the reaction Rh(hfac)(CO)2* → Rh(CF3C(O)CC(CF3)O)(CO)2* + H* on Rh(211) precovered with 11.2 B per nm², 1.78 nm² cell, hfac: hexafluoroacetylacetonate by harmonic transition-state theory on r2SCAN+rVV10//rev-vdW-DF2 (remark: the same calculation in rev-vdW-DF2 missed its lab check on clean surfaces' barriers; the surface itself rearranges; the slab's lower magnetic state isn't used; may be too fast, as any rise to the separated fragments isn't counted) → log10 of the forward rate constant in s⁻¹ (200 °C) 3.2, log10 of the forward rate constant in s⁻¹ (300 °C) 4.8, log10 of the forward rate constant in s⁻¹ (400 °C) 6.0, log10 of the reaction probability per collision from the gas (300 °C) 0.0
α-cristobalite SiO2(101) with 4.9 single silanols per nm², band of the bend of OH bonded to Ge (the higher in wavenumber of 2 such; one mode per cell) at the reacting site after the step Ge-O-H* + Hf(NMe2)4 → Ge-O-Hf(NMe2)3* + HNMe2 (earlier: GeCl4 binds at O-H and loses Cl as HCl, then H2O replaces the grafted group's Cl with OH, releasing HCl (three times)), 1.6 nm² cell by r2SCAN+rVV10 (remark: such values missed their lab check in r2SCAN+rVV10; the product may have lower forms) → harmonic wavenumber 1298 cm-1
the aqueous cleavage of the Si-O bond of Si(OSiH3)(OH)F-OSiH3 (a cluster model of SiO2) by HF with HCl, 3 further explicit waters, etchant at 1 mol/L, its parts already together, associative path by ωB97M-V/SMD//B3LYP-D4 (remark: this method missed its lab check) → Gibbs energy barrier at 25 °C (largest rise from the reactants or any minimum reached first) 46.9 kJ/mol, log10 of the Eyring rate per bond in s⁻¹ (25 °C, 1 mol/L of preassociated etchant) 4.6
iron at the coincidence-lattice interface of copper (111) with the titanium-terminated (111) face of TiN, 1 solute per 0.66 nm², 4:3 surface unit cell match, twist angle 30°, TiN strain -2.4% and -2.4% by RPBE (remark: not checked against measurements; an idealized interface, with no sites tried inside the TiN) → segregation energy from a substitutional site in bulk Cu (negative if bound) (most stable site) -0.33 eV
bare (0001) surface of β-Si3N4 in a reconstructed form, one impact of a neutral 25 eV Br atom, θ = 0° from the surface normal, impact parameter b = 1.78 Å (N, depth 0.8 Å) and 0.46 Å (Si, depth 1.9 Å), T_slab = 0 K, depth = 0 at the topmost host atom, negative above by r2SCAN molecular dynamics (remark: one trajectory, not a mean) → kinetic energy of the slab (at 54.4 fs) 8.94 eV, kinetic energy of the slab (at 95.7 fs) 5.04 eV, kinetic energy of the slab (at 193.9 fs) 4.72 eV, kinetic energy of the slab (at 309.4 fs) 4.37 eV, kinetic energy of the slab (at 443.6 fs) 2.43 eV, kinetic energy of the slab (at 575.5 fs) 1.26 eV
(0001) face of hexagonal La2O3, initially bare, after each of 1.7 O per nm² is replaced by 2 Cl, reaction O(surface) + 2 HCl(g) → 2 Cl(surface) + H2O(g), A = 1.20 nm² per surface cell by r2SCAN+rVV10 (remark: not checked against measurements) → mean reaction energy (from zero up to this coverage) -2.71 eV, mean reaction energy (from 0.8 per nm² up to this coverage) -2.73 eV
wurtzite CdS (P63mc), interstitial Ag by HSE06 (remark: a lower state may be missing; this method missed its lab check) → highest stable charge 1 e, lowest stable charge 0.00 e
perovskite CaTiO3 with 1 Nd for Ca and 1 Al for Ti in 8 formula units, one quasi-random cell, stress-free by LDA (remark: not checked against measurements; the perovskite cell's tilts and polarity may come from its cation order) → energy relative to 0.875 perovskite CaTiO3 + 0.125 perovskite NdAlO3 24.0 meV per formula unit
Nb2O5 in non-crystalline form, reaction Nb-O + HCl → Nb-Cl + H-O of one molecule with one Nb-O bond, once the molecule has reacted with one 1.79 Å bond between the attacked Nb (bonded to 6 O) and the leaving O (bonded to 2 Nb, bond angle 144°), selected for its low transition state by r2SCAN+rVV10 (remark: a learned potential made the glass; other bonds change too; the molecule falls apart with no barrier; the attacked bond doesn't fully break) → Bader charge of the attacked Nb 2.86 e, Bader charge of the leaving O -1.26 e, Bader charge of the molecule's Cl -0.63 e, Bader charge of the transferred H 0.64 e
gallium mononitride, silver at the gallium position (Ag(Ga)), charge -1, spin 1/2, about C3v symmetry, nucleus: Ga with 4 N at 1.88 to 1.96 Å, 3.87 Å from the atom with the most spin, mean of 6 alike by DD-PBE0 on HSE06 geometries → quadrupole coupling eQVzz/h of ⁶⁹Ga -18.1 MHz, net spin on the atom (in its Voronoi cell) -0.001 electrons
Ge_In-substituted γ-InSe (R3m) at an Ge fraction of 6.25% on the In site, 1.1×10²¹ cm⁻³, 3D bulk layered phase, charge-neutral ordered dopants, site bonded to 3 Se and 1 In, upper half of its layer along z, undoped r2SCAN+rVV10 cell, 3m dopant site, no spin-orbit by LAK on r2SCAN+rVV10 geometries (remark: not checked against measurements; another form is close in energy, and other methods may prefer it; its carriers are neither clearly free nor bound) → shift of the valence band edge on doping (aligned at the host's cores) -0.039 eV, spectral weight kept by the valence band edge 99 %, share of the valence band edge on Ge 1.2 %, spin splitting of the valence band edge (minority minus majority) 0.020 eV
interstitial C near the nitrided SiO2/4H-SiC(11-20) interface, 0.9 Å into a-SiO2 from interface 2, q = +2: 1 N neighbours, q = -2: 1 H + 1 O + 2 Si neighbours by r2SCAN (remark: one site in one model; one charge is only metastable; the same calculation in HSE06 missed its lab check) → transition level above valence band of 4H-SiC (+2/+1) -0.49 eV, transition level above valence band of 4H-SiC (+1/0) -0.05 eV
one Ag interstitial in organosilicate glass (SiCOH) with one CH3 per Si, in charge state +2, E_F = (E_VBM + E_CBM)/2, averaged over the most favourable site per cell by r2SCAN+rVV10 on r2SCAN geometries (remark: not checked against measurements; the glass is a bond-switching model) → solution energy (against bulk Ag) 6.21 eV, solution energy (against a free Ag atom) 3.04 eV
reaction Al(C2H5)2(EtCp)* → Al(C2H5)2* + (EtCp)* on Al-terminated Ni2Al3(10-11) by r2SCAN+rVV10//rev-vdW-DF2 (remark: the same calculation in rev-vdW-DF2 missed its lab check) → energy of the transition state relative to the gas-phase reactant -2.19 eV
elemental silicon (Fd-3m), N_Si at the 60° perfect dislocation, Burgers vector 1/2⟨110⟩, line along ⟨110⟩, glide plane (111), core structure: glide set, with a 5/7 ring and its core atoms paired along the line, one defect per 15.4 Å of line by r2SCAN (remark: this method missed its lab check; the clean dislocation would itself be charged) → binding energy to the dislocation (positive if they attract, charge 0) 2.14 eV
zircon-type hafnium(IV) silicate, fluorine at the oxygen position (F(O)), M_tot = 0 μ_B at q = +1, M_tot = 1 μ_B at q = 0 by HSE06 (remark: one charge is never the lowest (negative U); the carrier changes its orbital on the way; one vibration describes it poorly; from an extrapolated curve; such barriers missed their lab check, and real ones can be far lower) → Marcus capture barrier (electron capture at charge +1) 0.30 eV, Marcus capture barrier (hole capture at charge 0) 0.98 eV
beta-Ga2O3 (C2/m), Fe on Ga's site next to Zn on Ga's site, charge +2, spin 3, on the Ga site with 4 O at a mean 1.84 Å and the Ga site with 6 O at a mean 2.00 Å, about C1 symmetry by PBEsol on HSE06 geometries (remark: the ground state is unsure; not a gapped ground state in this method) → net spin on all the Fe atoms 3.17 electrons, net spin on all the Ga atoms 0.02 electrons, net spin on all the O atoms 2.77 electrons, net spin on all the Zn atoms 0.03 electrons
baddeleyite-type hafnium(IV) oxide, tantalum–nitrogen complex (Ta(Hf)–N(O)), at the O site with 3 Hf neighbors (average distance 2.08 Å), spin moment 0 μB in the +2 charge state and 1 μB in the +1 charge state by r2SCAN (remark: one charge is never the lowest (negative U); one vibration describes it poorly; from an extrapolated curve; such values missed their lab check) → Huang Rhys factor (charge +2, from the geometry of charge +1) 22
amorphous In-Ga-O with In:Ga = 1:1, O atom (neighbours Ga at 2.01 Å (which has 5 O), In at 2.16 Å (5 O), In at 2.24 Å (4 O), In at 2.34 Å (6 O); 2.62 Å from the defect) at an O vacancy (charge +2; the missing O was bonded to 2 In and 1 Ga; nearest metals In at 2.3 Å, In at 2.4 Å, Ga at 3.3 Å, In at 3.4 Å and In at 3.6 Å), 1 eV smearing, energy calibration from the experimental ZnO peak position by LAK with a full core hole on r2SCAN geometries (remark: not checked against measurements; a learned potential made the glass) → peak cross-section of the O K-edge absorption (1st of 3 peaks) 1.21 Mb, peak cross-section of the O K-edge absorption (2nd of 3 peaks) 0.62 Mb, peak cross-section of the O K-edge absorption (3rd of 3 peaks) 0.38 Mb
initially bare Ge(100), with buckled dimers (p(2×2)), then modified (added O: 18.8 per nm²), recoil ejection of GeO from the surface, kick along the outward normal to the group GeO as a whole with ligands that it shared with its neighbours, which has 3 Ge-O and 1 O-Ge bonds to the surface and whose Ge lies 1.11 Å below the highest atom, 1.28 nm² cell at 0 K, one trajectory after a recoil of 18.21 eV, the departing fragment being the kicked atoms with any ligands that hung on them, less any that have broken away by r2SCAN molecular dynamics → kinetic energy of the departing fragment along the normal (at 8.5 fs) 16.30 eV, kinetic energy of the departing fragment along the normal (at 17.42 fs) 13.36 eV, kinetic energy of the departing fragment along the normal (at 27.17 fs) 10.19 eV, kinetic energy of the departing fragment along the normal (at 38.78 fs) 6.97 eV, kinetic energy of the departing fragment along the normal (at 52.98 fs) 4.01 eV, kinetic energy of the departing fragment along the normal (at 73.33 fs) 1.98 eV
solid Fe(C13H9)(C5H5) (C13H9 has SMILES c1ccc2c(c1)cc1cccc[c-]12), molecular crystal, space group Cmc21, 2 formula units per primitive cell by r2SCAN+rVV10//rev-vdW-DF2 (remark: the same calculation in rev-vdW-DF2 missed its lab check on differences between like compounds; melting and decomposition are ignored; a very soft mode may overstate the entropy and pressure) → log10 of the vapor pressure in Pa (25 °C) -3.2, log10 of the vapor pressure in Pa (75 °C) -0.4, log10 of the vapor pressure in Pa (125 °C) 1.6, log10 of the vapor pressure in Pa (175 °C) 3.2, sublimation temperature at a vapor pressure of 1 Torr 413 K
reaction IrCp(CO)2* → Ir(CO)2* + (Cp)* on Ir(211) precovered with 7.7 NH per nm², lateral cell area: 1.82 nm² by optB88-vdW//rev-vdW-DF2 (remark: the same calculation in rev-vdW-DF2 missed its lab check on clean surfaces' barriers; the barrier may be too high, as the path starts above the reactants' lowest state) → activation barrier from the adsorbed reactant 0.54 eV, energy of the transition state relative to the gas-phase reactant -2.20 eV
amorphous In-Ga-O with In:Ga = 3:1, In atom (bonded to 5 O at 2.04 to 2.44 Å), quenched structure 8, no defects by HSE06 on r2SCAN geometries (remark: such values missed their lab check, which had only other elements; a learned potential made the glass) → quadrupole coupling C_Q of ¹¹⁵In 234 MHz
substitutional silicon on an tungsten site in a-W50Si20N30, averaged over sites by r2SCAN (remark: not checked against measurements; a learned potential made the glass; some hops differ from the host atom's; some hops don't start from their lowest state; only 2 sites gave a value; sites were chosen for an easy hop of the host's atom) → binding energy to a neighbouring W vacancy (positive if they attract) 0.22 eV, activation energy of the vacancy hop relative to W's own (barrier difference less binding) -1.10 eV